Computed values

[r²SCAN+rVV10] hydroxylated α-Al2O3(0001) with 5.1 terminal and 5.1 bridging OH per nm², reaction O-H* + MgCp2 → O-Mg(C5H5)* + CpH (first ligand exchange), 1.37 nm² cell (remark: other bonds change too): d(Mg–O) of the new bond in the product = 2.15 angstrom